[rev-vdW-DF2//r²SCAN+rVV10] low-cristobalite SiO2(101) with 4.9 single silanol groups per square nanometre, reaction O-SiMe3* + OH → O-SiMe2(OH)* + Me (ligand's substitution by a radical; following O-H* + SiMe3(NMe2) → O-SiMe3* + HNMe2; the grafted Si is bonded to one O of the surface), periodic surface cell, 1.63 nm² (remark: not checked against measurements): reactant adsorption energy (negative if bound) = -0.23 eV, reaction energy for the lowest-energy site found, between separated reactants and separated products = -2.09 eV
[ωB97X-D3(BJ)] gaseous Al(nBu)Cl2⁻, doublet, anion of: butyldichloroaluminium: distance from central Al to ligand C = 2.001 Å, distance from central Al to ligand Cl = 2.220 Å, smallest angle between Al–C and Al–Cl bonds at the same Al atom = 108 °, ∠(C–Al–Cl)_max = 110 °, bond angle ∠(Cl–Al–Cl) = 106 °
[RPBE ΔSCF on r²SCAN+rVV10 geometries] clean RuAl(110) surface, surface Ru atom (bonded to H, 6 Al and 4 Ru, and to 2 Si of the adsorbate; 0.2 Å above the adsorbate-free surface's top heavy atom) beside reacted trisilylamine (split into H4NSi3 (on Al and Ru) and 5 × H (on Ru)), θ = 1.00 nm⁻² (remark: its lab check passed, but had no case like this; other products may be lower): Ru 3d5/2 core-level shift with respect to the substrate line = 0.52 eV
[ωB97X-D3(BJ) (ωB97X-V for some structures)] gas-phase oxidative addition Ru(cymene) + SiH4 → RuH(cymene)(SiH3), cymene: p-cymene: reaction entropy ΔS_r (298 K, 1 bar) = -166.6 J/(mol K), ZPE contribution to the enthalpy of reaction = 8.7 kJ/mol
[r²SCAN+rVV10] w-CdSe with a 180° domain wall on (10-10), IDB* boundary on {10-10}, -3% equibiaxial strain ⊥ c: Cd mean bond length (domain interior) = 2.618 Å, mean bond distance around Cd atoms at the domain wall = 2.615 Å, mean Cd bond length at the transition state for domain-wall motion = 2.595 Å
[HSE06 on r²SCAN geometries] a-InGaZnO4 model prepared by cooling at 3 K/ps, O atom (bonded to 2 In and 1 Ga; 2.92 Å from the defect) at interstitial H (charge -1; as H on metal; nearest metals Ga at 1.6 Å, Zn at 2.0 Å, Ga at 2.7 Å, Ga at 2.8 Å and Zn at 3.0 Å) (remark: such values missed their lab check; a learned potential made the glass; usually not the lowest form at this charge): C_Q(¹⁷O) = 5.53 MHz
[DD-RSH-CAM] β-Si3N4, boron at an interstitial site (remark: a lower state may be missing; this method missed its lab check): (3+/2+) CTL above the VBM = 1.78 eV, (3+/2+) CTL below the CBM = 5.10 eV
[B2GP-PLYP-D3(BJ)//ωB97X-D3(BJ)] gas-phase dissociative electron attachment e⁻ + SiMe2(OMe) → SiMe2⁻ + OCH3 (remark: not checked against measurements): thermochemical onset at 0 K = 3.41 eV
[optB88-vdW//rev-vdW-DF2] SiH3SiH2SiH2 adsorbed on Ni/Si-terminated NiSi(111) precovered with 1.9 (Cp) per nm², 1.54 nm² cell (remark: the same calculation in rev-vdW-DF2 missed its lab check on clean surfaces): ΔE_form (ref. SiH4(g) and H2(g)) = -1.24 eV
[HSE] monoclinic ZrO2, tellurium substitutional on oxygen, O site, CN = 4 (Zr), d_avg = 2.21 Å, M = 1 μB (q = +3), 0 μB (q = +2), metastable at q = +2 (remark: it has rearranged away from the named sites; one charge is never the lowest (negative U)): offset ΔQ of the potential energy curve minima for charge states +3 and +2 = 3.31 amu^½ Å, maximum atomic displacement between charge states +3 and +2 = 0.26 Å
[r²SCAN-D4/SMD//B3LYP-D4] the aqueous oxidation of the Si-H bond of Si(SiH3)F2-H (a cluster model of silicon) by H2O2, 3 further explicit waters, etchant at 1 mol/L, multistep oxidation (remark: this method missed its lab check; the change with temperature is unreliable): decadic logarithm of the Eyring–Polanyi rate per bond in s⁻¹ at 80 °C with etchant at 1 mol dm⁻³ = 6.5
[DD-PBE0 on r²SCAN geometries] additional Co atom in carbon-doped oxide (SiCOH) with one methyl per Si atom, charge state -1, E_F at midgap, averaged over the lowest-energy site of each cell (remark: not checked against measurements; the glass is a bond-switching model): E_sol (ref. free Co atom) = 2.20 eV
[HSE] 3C-SiC, platinum substitutional on carbon (remark: a charge may not be stable): ZPL position for hole capture by a center of charge +1 = 1.82 eV, lattice relaxation energy for hole capture by the +1 charge state = 0.39 eV, average phonon energy ⟨ħω⟩ for hole trapping at a defect of charge +1 = 56 meV, classical barrier height E_b for nonradiative h⁺ capture at q = +1 = 1.31 eV, emission peak energy for radiative hole capture in charge state +1 = 1.43 eV, emission linewidth at 300 K for hole capture by the +1 charge state = 0.39 eV
[r²SCAN-D4/SMD//B3LYP-D4] oxidation by aqueous HO2⁻ of the Si-Si bond at a (100)-like SiHF-Si edge site of the H-terminated Si10 cage model of silicon, reactants plus 3 explicit H2O, etchant conc. 1 M, multistep oxidative route (remark: this method missed its lab check; the change with temperature is unreliable): decadic logarithm of the Eyring–Polanyi rate per bond in s⁻¹ at 80 °C with etchant at 1 mol dm⁻³ = 8.2
[r²SCAN-D4/SMD//B3LYP-D4 with no outer waters] aqueous conversion of [Ga(C3H2O4)2(H2O)2]⁻ (octahedral, singlet, ligand bound by 4 carboxyl O) to [Ga(C3H2O4)2(H2O)]⁻ (trigonal bipyramidal, singlet, ligand bound by 4 carboxyl O), balanced by liquid water; ligand, in any protonation state: malonate (remark: not checked against measurements): standard Gibbs free energy change at 25 °C = 17.5 kJ/mol
[transition-state theory on PBEsol] single Cu adatom at a close-packed step on Cu(100) with Co in every other edge site (remark: the same calculation in r2SCAN+rVV10 missed its lab check on barriers; the added element's arrangement is assumed; the prefactor is assumed, and may be tenfold off): step-down rate per path via exchange with a step-edge atom at 25 °C = 370 s⁻¹, step-down rate per path via exchange with a step-edge atom at 100 °C = 38000 s⁻¹, step-down rate per path via exchange with a step-edge atom at 250 °C = 7.5e+06 s⁻¹, step-down rate per path via exchange with a step-edge atom at 400 °C = 1.4e+08 s⁻¹